Calculated properties

Compound & Space group & System & Functional & Work function [eV] \\
\hline
IrNi(010) surface & Pnma, No. 62 & - & r2SCAN & 5.3 \\
Zr$_{7}$Sc$_{2}$O$_{2}$N$_{8}$(0001) surface & R$\bar{3}$m, No. 166 & - & r2SCAN & 5.1 \\
ZrLu$_{4}$N$_{4}$(20$\bar{1}$) surface & C2/m, No. 12 & - & r2SCAN & 3.5 \\
TaNi2Be & P63/mmc & (10-13) surface, no spin & PBEsol & 4.5 \\
TiGeTe & P4/nmm & (001) surface & r2SCAN & 4.9 \\
Al$_{5}$Pd$_{2}$(110) surface & I4/mmm, No. 139 & - & PBEsol & 4.6 \\
TiNbMo & P3m1 & (11-20) surface & r2SCAN & 4.5 \\
ThGa2Si2 & P63/mmc & (0001) surface & r2SCAN & 4.6 \\
Chevrel-phase Mo$_{3}$Te$_{4}$(10$\bar{1}$1) surface & - & - & r2SCAN & 5.1 \\
AcCaGe$_{3}$(131) surface & Cmcm, No. 63 & - & r2SCAN & 3.5 \\
ReTaC(001) surface & P4/nmm, No. 129 & - & r2SCAN & 3.4 \\
AlNiLu$_{2}$(111) surface & Fm$\bar{3}$m, No. 225 & - & r2SCAN & 3.0 \\
In$_{4}$Cd$_{4}$Pd$_{4}$IrLi$_{3}$(114) surface & P4/mmm, No. 123 & - & r2SCAN+rVV10 & 4.2 \\
ZrGeSb(001) surface & P4/nmm, No. 129 & - & r2SCAN & 4.9 \\
BeIr$_{4}$Fe$_{2}$Mg(111) surface & I4$_{1}$/amd, No. 141 & - & r2SCAN & 4.5 \\
Cu$_{2}$Ni$_{3}$Sc(130) surface & Cmmm, No. 65 & non-spin-polarized & r2SCAN & 4.5 \\
Heusler SnTiFe$_{2}$(210) surface & Fm$\bar{3}$m, No. 225 & - & r2SCAN+rVV10 & 3.6 \\
MnSi(010) surface & Pnma, No. 62 & - & r2SCAN & 4.1 \\
L10 CdPd(211) surface & - & - & r2SCAN & 4.2 \\
C14 Co$_{3}$W$_{2}$Si(11$\bar{2}$2) surface & - & non-spin-polarized & PBEsol & 4.7 \\
La4YON4 & C2/m & (201) surface & r2SCAN+rVV10 & 2.4 \\
Cu$_{2}$Pt$_{5}$W$_{2}$(109) surface & I4/mmm, No. 139 & - & r2SCAN & 5.3 \\
ZnMn$_{3}$B$_{4}$(001) surface & Pmmm, No. 47 & - & r2SCAN & 4.3 \\
NiCuSn2 & P-3m1 & (02-21) surface, no spin & r2SCAN & 4.4 \\
AlGaPt$_{5}$Ni(110) surface & P4/mmm, No. 123 & - & r2SCAN & 4.9 \\
AlNi$_{2}$Si(102) surface & P2$_{1}$, No. 4 & non-spin-polarized & r2SCAN & 4.7 \\
Pt$_{20}$La$_{7}$B$_{8}$(001) surface & I4/mmm, No. 139 & - & r2SCAN & 1.5 \\
Pt$_{3}$Pd$_{4}$Ni$_{2}$(010) surface & Cmmm, No. 65 & - & r2SCAN & 5.0 \\
CoSr$_{2}$GeO$_{6}$(113) surface & P4/mmm, No. 123 & - & r2SCAN & 5.4 \\
ZnW$_{4}$Zr(001) surface & P4/nmm, No. 129 & - & r2SCAN & 3.9 \\
Co2FeSi & Cmcm & (221) surface & r2SCAN & 4.9 \\
Al$_{3}$OsLu$_{2}$(01$\bar{1}$2) surface & R$\bar{3}$m, No. 166 & - & r2SCAN & 3.9 \\